DFT results

| Compound | Space group | Case | Theory | Density of states N(E) averaged over approximately E_F ± 0.2 eV [states/eV per atom] | Spin polarization around the Fermi energy [%] | Maximum local spin moment [Bohr magnetons] |
|---|---|---|---|---|---|---|
| YCo2In(001) surface | Pmma | film thickness 14.1 Å | HISS | 0.316 | 15.34 | 2.123 |